Calculations on a Nb_Sb center (site 2 of 2) in hexagonal GeSb₄Te₇ (P-3m1) (substitution level 1/16) with PBE0 (remark: doubtful) yield a calculated E_LUMO − E_HOMO of 0.811 eV.
Calculations on a neutral Cuᵢ center in ordered Sn₀.₁₂₅Ge₀.₂₅Si₀.₆₂₅ (P-42m) (32-atom host supercell) with OFR2 yield a calculated E_LUMO − E_HOMO of 0.000 eV.
With MS0, we obtain for a neutral Hg-on-Si antisite in Cu2HgSiSe2Te2 (Fmm2) (32-atom cell) a calculated E_LUMO − E_HOMO of 0.000 eV.
Calculations on a Bi_Te center (next to 2 Hf and 1 Pt) in a sheet of Hf₂PtSe₄Te₂ (substitution level 1/10) with HSE06 yield a calculated E_LUMO − E_HOMO of 0.000 eV.
With LDA, we obtain for a Hg_In center in AgInSSe (I2₁2₁2₁) (substitution level 1/8) a calculated E_LUMO − E_HOMO of 0.000 eV.
Calculations on a Sc_Ti center (site 2 of 2) in Ti₂Fe₂Rh₂GaAl (P-4m2) (substitution level 1/8) with vdW-DF3-opt1 yield a calculated E_LUMO − E_HOMO of 0.000 eV.
With LDA, we obtain for a neutral V_P center (site 5 of 5) in ordered GaP₀.₆₂₅As₀.₃₇₅ (R3m) (48-atom host supercell) a calculated E_LUMO − E_HOMO of 0.000 eV.
Calculations on In4NPAs2 (Pmm2) with LDA yield a calculated E_LUMO − E_HOMO of 0.000 eV.
With HSE06, we obtain for a neutral Pᵢ center in Ga₆P₂As₃Sb (Pmm2) (24-atom host supercell) a calculated E_LUMO − E_HOMO of 0.000 eV.
Calculations on Zn substituting for S (site 2 of 3) in V5S8 (C2/m) (1 in 16) with r2SCAN (remark: doubtful) yield a calculated E_LUMO − E_HOMO of 0.000 eV.
With DD-RSH-CAM, we obtain for a Re_V center in CaV₂O₆ (C2/m) (Re doping level: 16.7%) a calculated E_LUMO − E_HOMO of 3.698 eV and a max. atomic spin moment m_s of 1.018 μ_B.
With WC, we obtain for a Bi_Sn center in SnSi₂Ge₃ (Cc) (substitution level 1/6) a calculated E_LUMO − E_HOMO of 0.000 eV.